Simulation summary

Al$_3$B$_3$N$_3$SbP$_2$ [P31m, no. 157], -0.75% biaxial strain parallel to (0001) by HSE06 hybrid DFT => strain normal to the (0001) plane 0.203 %
ZrSnSe2Te2 [P-3m1], +1.5% biaxial strain in the (0001) plane by r2SCAN+D3(BJ) => strain normal to the (0001) plane -0.899 %
SrAsH [R3m, no. 160], -0.75% biaxial strain parallel to (0001) by HSE06 hybrid DFT => strain normal to the (0001) plane 0.568 %
TiIrCuAl$_5$ [P3m1, no. 156], +2% biaxial strain parallel to (0001) by r2SCAN meta-GGA => strain normal to the (0001) plane -2.180 %
Cu$_2$HfP$_2$ [P$\bar{3}$m1, no. 164], -0.5% biaxial strain parallel to (0001) by r2SCAN meta-GGA => strain normal to the (0001) plane 0.355 %
AlAsSiS [P3m1, no. 156], -0.5% biaxial strain parallel to (0001) by HSE06+D3 => strain normal to the (0001) plane 0.326 %
Ti2SnN [P63/mmc], -2% biaxial strain in the (0001) plane by r2SCAN meta-GGA => strain normal to the (0001) plane 2.184 %
Pd2Zn3 [P-3m1], +1% biaxial strain in the (0001) plane by r2SCAN meta-GGA => strain normal to the (0001) plane -0.705 %
BaGe7P12 [R-3], -1% biaxial strain in the (0001) plane by r2SCAN meta-GGA => strain normal to the (0001) plane 0.475 %
chromium gallium carbide MAX phase, -3% biaxial strain parallel to (0001) by r2SCAN meta-GGA => strain normal to the (0001) plane 2.324 %
Hf$_2$SSe$_3$ [P3m1, no. 156], -3% biaxial strain parallel to (0001) by r2SCAN+D3(BJ) => strain normal to the (0001) plane 1.262 %
TiMnO$_3$-II, -1.6% biaxial strain parallel to (0001) by r2SCAN meta-GGA => strain normal to the (0001) plane 1.545 %
MnTeS$_2$ [R$\bar{3}$m, no. 166], -2% biaxial strain parallel to (0001) by GGA-PBEsol => strain normal to the (0001) plane 1.230 %
3R-Ta2CS2 [R-3m], +3% biaxial strain in the (0001) plane by r2SCAN+D3(BJ) => strain normal to the (0001) plane -1.980 %
Sn$_4$S$_4$SeTe$_3$ [P3m1, no. 156], +1% biaxial strain parallel to (0001) by r2SCAN+D3(BJ) => strain normal to the (0001) plane -0.933 %
RhC$_6$N$_6$H$_3$ [P$\bar{3}$1m, no. 162], +1.2% biaxial strain parallel to (0001) by HSE06 hybrid DFT => strain normal to the (0001) plane -1.417 %